First-principles data

r²SCAN on HSE06 geometries predicts that Ti on Zr's site next to a vacancy of O in monoclinic ZrO2 (P21/c) (charge +1, spin 1/2, on the O site with 3 Zr at a mean 2.09 Å, about C1 symmetry, nucleus: O with 1 Ti at 2.12 Å and 3 Zr at 2.14 to 2.25 Å, 2.12 Å from the atom with the most spin) (remark: in a test radical the isotropic part was over 25% off the all-electron value) has a ¹⁷O A_iso of -6.33 MHz and a ¹⁷O dipolar hyperfine coupling T (A∥ = a_iso + 2T) of -2.72 MHz. r²SCAN molecular dynamics gives the Si recoil in SiO2 (α-quartz lattice, CN = 4 (O), N_atoms = 180, T = 0 K, angle of recoil to [10-10] ≈ 3°, to an outward bond vector = 50°, impact parameter b = 1.0 Å for O at 4.0 Å along the recoil direction, E_PKA = 35.7 eV, single run) a distance of the primary knock-on atom (PKA) from its initial position at 37.56 fs of 3.35 angstrom, a distance of the primary knock-on atom (PKA) from its initial position at 56.36 fs of 2.81 angstrom, a distance of the primary knock-on atom (PKA) from its initial position at 82.23 fs of 2.08 angstrom, a distance of the primary knock-on atom (PKA) from its initial position at 124.34 fs of 1.72 angstrom, a distance of the primary knock-on atom (PKA) from its initial position at 185.31 fs of 1.64 angstrom and a distance of the primary knock-on atom (PKA) from its initial position at 276.85 fs of 1.56 angstrom. ωB97M-V/C-PCM//B3LYP-D4 gives the aq. reaction producing H2O + GeHF(SiH3)2 from HF + GeH(OH)(SiH3)2 (1 M undissociated species in pure water, implicit solvent only) (remark: checked against only a few measurements) a Gibbs free energy change for the reaction at 25 °C of -30.6 kJ mol⁻¹. r²SCAN predicts that one excess Pt atom in hydrogenated a-SiN at 20 at.% H (defect charge -1, energetically preferred site of each cell, arithmetic mean over cells) (remark: this method missed its lab check; the glass is a bond-switching model; charge or spin leaves the guest in some cells) has a nearest-neighbor distance of Pt of 1.57 angstrom. r²SCAN with HSE06 band edges gives a gold-for-beryllium substitution (AuBe) in alpha-BeO (each chemical potential set to the energy per atom of the pure element) (remark: not converged with the cell's size; not checked against measurements) a formation energy (EF = Eg/2) of 9.93 eV and a most stable charge state with the Fermi level at midgap of -1 e. G0W0@ωB97X-D3(BJ)//ωB97X-D3(BJ) gives gaseous Rh(allyl)(CO)2 (name: (allyl)dicarbonylrhodium) (remark: not checked against measurements) an IE of occupied level 1, numbered from the top with degenerate levels merged of 7.9 eV, an IE of occupied level 2, numbered from the top with degenerate levels merged of 8.9 eV, an IE of occupied level 3, numbered from the top with degenerate levels merged of 9.5 eV, an IE of occupied level 4, numbered from the top with degenerate levels merged of 9.6 eV, an IE of occupied level 5, numbered from the top with degenerate levels merged of 11.7 eV and an IE of occupied level 6, numbered from the top with degenerate levels merged of 13.7 eV. r²SCAN on r²SCAN+rVV10 geometries predicts that a W atom (in F5W; bonded to 5 F, and to S of the surface) of the adsorbed product of the step S-H* + WF6 → S-WF5* + HF on Ge(100)-(2×1) with every dimer capped by one SH and one H, the SH groups aligned on one side of the row (surface coverage 0.78 nm⁻²) (remark: the product may have lower forms; less sure, as electrons probably drifted into a level that the hole pulls down) has a Bader charge on core-ionised W, counting the hole's positive charge of 2.77 e and an adsorbate's uptake of Bader electrons in response to core ionisation (overstates the charge transfer) of 1.00. GGA-PBEsol predicts that the band of the symmetric Al-O stretch of OH bonded to two Al (one mode per cell) on amorphous Al2O3 surface with 7.2 OH groups per nm² (slab model with a cell area of 1.1 nm²) (remark: one small patch, and a learned potential made the glass) has a mean bond distance of the stretching bonds of 1.846 angstrom. LAK on r²SCAN geometries gives a Ga atom (neighbours O at 1.84, 1.86 and 1.87 Å; H at 1.60 Å; nearest metal Zn at 3.06 Å; 1.6 Å from the defect) at an O vacancy holding one H (charge 0; as H on metal; the missing O was bonded to 2 Ga and 1 Zn; nearest metals Ga at 1.8 Å, Ga at 2.0 Å, Zn at 2.4 Å, Ga at 3.6 Å and Ga at 3.6 Å) in amorphous gallium zinc oxide with an atomic Ga:Zn ratio of 2:1 (remark: a learned potential made the glass; it may ionize in a larger cell; this form is never the stable one in HSE06) a s-projected atomic spin population (PAW sphere) of 0.037 electrons, a p-projected spin density integrated over the atomic PAW sphere of 0.034 electrons and a d-orbital spin population in the atom's PAW sphere of 0.002 electrons. HSE06 on r²SCAN+rVV10 geometries predicts that the polar Pca2₁ phase of ZrO2 with 6.25 cat.% Y and 6.25 cat.% Nb (+2% biaxially strained (001) film, disorder represented by a single Zr28Y2Nb2O64 SQS, concerted polarization flip via Pbcm as the oxygens pass between cations from one side of their plane to the other) (remark: not checked against measurements) has a ΔEsw (switching barrier) of 178.3 meV per formula unit. r²SCAN molecular dynamics predicts that the recoil ejection of MgF from the surface of initially bare MgO(100), then modified (O replaced by 2 F: 8.5 per nm²) (kick along the outward normal to the group MgF as a whole with ligands that it shared with its neighbours, which has 3 Mg-F, 1 Mg-O and 1 F-Mg bonds to the surface and whose Mg is outermost, 1.41 nm² cell at 0 K) (remark: not checked against measurements; a weaker kick sends it skimming sideways, and might free it in the end; the threshold for a recoil of one of its atoms alone could be quite different) has an Eth for ejection of Mg as MgF2 of 9.38 eV. r²SCAN+rVV10 predicts that a 3-atom In cluster on monolayer MoTe2 (lowest heaped or upright form) has a d_min(In-In) in the cluster of 2.99 angstrom, a distance to the nearest surface Te atom of 3.18 angstrom, a qB(cluster) of 0.44 e, a Σm_Hirshfeld over the cluster atoms (spin only) of 2.0 μ_B and a cluster adhesion energy referenced to the unrelaxed gas-phase cluster in its supported shape (positive means bound) of 1.15 eV. HSE gives Al on Y's site in cubic Y2O3 (Ia-3) (charge +1, spin 1/2, on the Y site with 6 O at a mean 2.28 Å, about C1 symmetry, nucleus: O with 4 Y at 2.23 to 2.36 Å, 2.76 Å from the atom with the most spin) a ¹⁷O HFC principal value Aii (lowest in magnitude) of -1.93 MHz, a ¹⁷O principal hyperfine coupling constant (middle by magnitude) of -2.12 MHz, a largest-magnitude principal value of the ¹⁷O hyperfine tensor of -36.0 MHz and a core-polarization contribution to the ¹⁷O isotropic hyperfine coupling constant of 9.56 MHz. HSE predicts that Ir on Bi's site in Aurivillius-phase SrBi2Ta2O9 (Cmc21) (with the pure elements as reservoirs) (remark: an unsure finite-size correction; a hybrid suits this metal reservoir poorly; not checked against measurements) has a defect formation energy ΔHD,q (q = +6, EF = EV) of -3.66 eV. harmonic transition-state theory on rev-vdW-DF2 predicts that the reaction Cu(P(CH3)3)(Cp)* → Cu(cyclo[CCHCHCHCH])(P(CH3)3)* + H* on Al-terminated θ-CuAl2(001) precovered with 6.6 CH3 per nm² (1.83 nm² cell) (remark: this method missed its lab check on clean surfaces' barriers; the layer rearranges into a higher form than its reference, and a lower one may exist; may be too fast, as any rise to the separated fragments isn't counted) has a decadic logarithm of the reactive sticking coefficient at 300 °C in the absence of blocking by the layer of -8.9. rev-vdW-DF2 gives the band of the antisymmetric Mo-O stretch of O bonded to Mo (one mode per cell) at the reacting site after the step O-H* + O-MoO2Cl* → (O)2MoO2* + HCl (earlier: MoO2Cl2 binds at O-H and loses Cl as HCl) on Si(100)-(2×1) surface made up of H–Si–Si–OH dimers with all OH groups on one side of the row (slab model with a cell area of 1.2 nm²) (remark: the product may have lower forms) a ν̃_harm of 937 cm⁻¹. harmonic transition-state theory on optB88-vdW//rev-vdW-DF2 predicts that the reaction RuF2* → RuF* + F* on Al/Ru-terminated RuAl(110) (remark: the same calculation in rev-vdW-DF2 missed its lab check on barriers) has a base-10 logarithm of the forward reaction rate constant in s⁻¹ at 200 °C of 7.1, a base-10 logarithm of the forward reaction rate constant in s⁻¹ at 300 °C of 8.3, a base-10 logarithm of the forward reaction rate constant in s⁻¹ at 400 °C of 9.1 and a log10 of the reverse reaction rate per site in s⁻¹ at unit coverages and 300 °C of 6.0. ωB97M-V//ωB97X-D3(BJ) gives gaseous NbCl4(py) (name: tetrachloro(pyridine)niobium) (remark: not checked against measurements) an adiabatic electron affinity (AEA) of 2.30 eV. LAK on r²SCAN geometries gives a Zn atom (bonded to 4 O; 2.63 Å from the defect) at interstitial H (charge -1; as H on metal; nearest metals Zn at 1.6 Å, In at 2.2 Å, Zn at 2.6 Å, Ga at 2.7 Å and Ga at 3.1 Å) in amorphous In-Ga-Zn oxide (In:Ga:Zn = 1:3:6) (remark: such values missed their lab check; a learned potential made the glass; usually not the lowest form at this charge; includes a lasting rearrangement of the glass) a ⁶⁷Zn C_Q of -24.2 MHz. HSE gives a selenium-for-oxygen substitution (SeO) in fluorite CeO2 (remark: r2SCAN misplaces the host's 4f levels; an unsure finite-size correction; the host's gap may be too narrow) an E(6+/0) - E_VBM of 2.19 eV and an E_CBM - E(6+/0) of 1.44 eV. rev-vdW-DF2//r²SCAN+rVV10 gives the etch step *PdBr + *Br → PdBr2(g) (the Pd is an adatom, and takes Br from the terrace) on Pd(111) at a terrace loading of 3.8 Br/nm² (in-plane supercell area: 1.05 nm2) (remark: not checked against measurements; its electronic state is in doubt; the open-shell product is less sure; the saddle may be that of another motion) an overall barrier including desorption (largest rise from any state to a later one) of 3.65 eV. r²SCAN molecular dynamics gives the recoil ejection of HfF from the surface of amorphous HfO2 with 6.7 OH per nm², then modified (OH replaced by F: 5.0 per nm²) (kick along the outward normal to the group HfF as a whole, which has 3 Hf-O and 2 Hf-F bonds to the surface and whose Hf lies 1.91 Å below the highest atom, 1.19 nm² cell at 0 K, one trajectory after a recoil of 17.33 eV) (remark: a learned potential made the glass) a potential energy gain after 170.8 fs of 12.26 eV and a potential energy gain after 218.8 fs of 12.48 eV. detailed balance with unit sticking on RPBE//rev-vdW-DF2 predicts that SiH3I adsorbed on Co/Si-terminated CoSi2(110) (remark: the same calculation in rev-vdW-DF2 missed its lab check on binding energies) has a log₁₀ of the desorption rate coefficient in s⁻¹ at 200 °C of 11.2, a log₁₀ of the desorption rate coefficient in s⁻¹ at 300 °C of 12.1 and a log₁₀ of the desorption rate coefficient in s⁻¹ at 400 °C of 12.7. HSE predicts that V_Si with 2 H atoms added, near the interface of Si2N2O on Si(001) (in the silicon, 3.5 Å away from interface 1) (remark: one site in one model; includes a wider rearrangement of the stack; a broken-symmetry spin state; not checked against measurements) has an energy gained on binding 2 isolated hydrogen atoms, Fermi level at the CBM of Si of 6.56 eV. PBEsol on r²SCAN geometries gives La on W's site in amorphous W39Si23N38 (mean over sites) (remark: not checked against measurements; a learned potential made the glass; only 1 site gave a value; sites were chosen for an easy hop of the host's atom) a defect-pair binding energy with a neighbouring V_W (positive: attractive, negative: repulsive) of -0.43 eV. binary-encounter-Bethe (BEB) theory on G0W0 levels//ωB97X-D3(BJ) predicts that gaseous NbF5(NCMe) (name: (acetonitrile)pentafluoroniobium) (remark: not checked against measurements) has an electron-impact TICS at 15 eV of 0.230 Å², an electron-impact TICS at 20 eV of 2.82 Å², an electron-impact TICS at 30 eV of 7.80 Å², an electron-impact TICS at 50 eV of 13.0 Å², an electron-impact TICS at 70 eV of 15.0 Å² and an electron-impact TICS at 100 eV of 15.9 Å². ωB97M-V//ωB97X-D3(BJ) predicts that the gas-phase oxidative addition Rh(EtCp) + H2S → RhH(EtCp)(SH) (remark: this method missed its lab check on activation energies) has an enthalpy change from the isolated reactants to the transition state of step 1 of 2 on the S = 1 surface at 298 K of -83.8 kJ mol⁻¹. rev-vdW-DF2 predicts that Rh(cod)Cp adsorbed on Rh(111) precovered with 7.6 CO per nm² (1.57 nm² cell, cod: 1,5-cyclooctadiene) has a total net Bader charge summed over the adsorbate atoms of 0.60 e, a ΔΦ_ads of -1.85 eV and a wavenumber of the stiffest harmonic adsorbate mode of 3130 cm⁻¹. LAK on r²SCAN geometries gives an In atom (bonded to 5 O; to 6 O without the defect; 2.73 Å from the defect) at an O vacancy holding one H (charge +1; as H on metal; the missing O was bonded to 2 In and 2 Zn; nearest metals Zn at 1.7 Å, Zn at 1.8 Å, In at 2.5 Å, In at 2.7 Å and Zn at 3.6 Å) in amorphous mixed oxide of indium, gallium and zinc in the atomic proportions 3:1:1 (remark: such values missed their lab check, which had only other elements; a learned potential made the glass) a ¹¹⁵In quadrupole coupling C_Q (eQV_zz/h) of 175 MHz. ωB97X-D3(BJ) gives the gas-phase abstraction reaction of GeH4 with NH2 to give GeH3 and NH3 a N-H distance (new bond, second product) of 1.01 angstrom, a MBO(N–H) for the new bond in the second product of 1.00 and a charge on the nitrogen centre in the second product by Hirshfeld partitioning of -0.33 e. optB86b-vdW on r²SCAN geometries predicts that Au on Al's site in IrAl (Pm-3m) (remark: not checked against measurements; may not be converged with the cell's size) has a defect formation energy of dissolved Au, chemical potentials fixed by bulk Au and bulk Al of 2.72 eV. HSE06 on r²SCAN geometries predicts that a Ga atom (neighbours O at 1.84, 1.87 and 1.87 Å; H at 1.67 Å; nearest metal Ga at 2.98 Å; 1.67 Å from the defect) at an O vacancy holding one H (charge +1; as H on metal; the missing O was bonded to 3 Ga; nearest metals Ga at 1.7 Å, Ga at 2.0 Å, Ga at 2.3 Å, Ga at 3.3 Å and In at 3.5 Å) in amorphous indium gallium oxide with an atomic In:Ga ratio of 1:1 (remark: such values missed their lab check; a learned potential made the glass) has a ⁷¹Ga QCC (C_Q) of -12.2 MHz and an EFG asymmetry parameter η of 0.52.